Simulation summary

| formula | case | method | remark | result |
|---|---|---|---|---|
| Si2H6 on F-functionalized α-cristobalite SiO2(101) (4.9 F per nm²) | associative (non-dissociative) adsorption at 0.61 nm⁻² | r²SCAN+rVV10 | some Bader basins are ill defined | net Bader charge of the adsorbate 0.03 e |
| CHC-precovered Rh(111) (3.0 CHC per nm²) with adsorbed C2 | slab area 1.01 × 10⁻¹⁴ cm² per cell | rev-vdW-DF2 | - | net Bader charge of the adsorbate -0.68 e; Δφ on adsorption 0.11 eV; highest-frequency harmonic mode of the adsorbate 1240 cm^-1 |